DFT results

Q: What does PBEsol on HSE06 geometries give for a vanadium-for-Ge substitution in rutile germanium oxide [P42/mnm, #136] (charge -1, spin 1, about D2h symmetry, nucleus: Ge with 6 O at 1.84 to 1.93 Å, 2.87 Å from the atom with the most spin, mean of 2 alike) (remark: the isotropic part lacks core polarization)?
A: The isotropic hyperfine coupling A_iso of the ⁷³Ge nucleus is -22.1 MHz and the uniaxial part (A∥ − A_iso)/2 of the Ge-73 hyperfine tensor is -0.14 MHz.

Q: What does PBEsol on HSE06 geometries give for interstitial Mn in diamond-cubic Ge [Fd-3m] (at the measured lattice, charge +1, spin 2, about C3v symmetry, nucleus: Ge with 4 Ge at 2.43 to 2.51 Å and 1 Mn at 2.59 Å, 2.59 Å from the atom with the most spin, mean of 3 alike) (remark: the isotropic part lacks core polarization)?
A: The isotropic hyperfine coupling A_iso of the ⁷³Ge nucleus is 1.31 MHz and the uniaxial part (A∥ − A_iso)/2 of the Ge-73 hyperfine tensor is 0.52 MHz.

Q: What does PBEsol on HSE06 geometries give for a Co-for-Si substitution (CoSi) in zinc-blende SiGe (an ordered alloy, charge -2, spin 3/2, about Td symmetry, nucleus: Ge with 4 Si at 2.39 to 2.41 Å, 6.05 Å from the atom with the most spin, mean of 12 alike) (remark: the isotropic part lacks core polarization)?
A: The isotropic hyperfine coupling A_iso of the ⁷³Ge nucleus is -4.26 MHz and the uniaxial part (A∥ − A_iso)/2 of the Ge-73 hyperfine tensor is -0.31 MHz.